DFT results

r²SCAN+rVV10 run on amorphous Al2O3 surface with an OH density of 7.2 nm⁻², reaction O-H* + MoCl5 → O-MoCl4* + HCl at a full inhibitor layer of hexanethiol (bound by HexSH + OH* → C6H13S* + H2O; 4.5 per nm²), 1.11 nm² surface unit cell (remark: not checked against measurements; from a constrained structure, not a true saddle; one patch of a glass that a learned potential made; the slab has a lower form) finished: transition-state energy (relative to the separated reactants) = 1.58 eV, activation barrier (from the adsorbed state) = 2.13 eV, shift of the transition-state energy by the inhibitor (inhibited less uninhibited surface, each at its best site) = 2.90 eV
r²SCAN+rVV10 run on amorphous HfO2 surface with an OH density of 6.7 nm⁻², reaction O-H* + HfI4 → O-HfI3* + HI at a full inhibitor layer of ethanol (bound by EtOH + OH* → C2H5O* + H2O; 5.9 per nm²), less one molecule per cell,, 1.19 nm² surface unit cell (remark: not checked against measurements; a lower path may exist; an unconfirmed saddle; one patch of a glass that a learned potential made) finished: transition-state energy (relative to the separated reactants) = 0.68 eV, activation barrier (from the adsorbed state) = 1.45 eV, shift of the transition-state energy by the inhibitor (inhibited less uninhibited surface, each at its best site) = 2.82 eV